Computed values

1. In2Hf2O7(0 1 0) surface in C2/m, film 13.5 angstroms in thickness: HSE06@PBE valence band maximum below the vacuum level 8.3 eV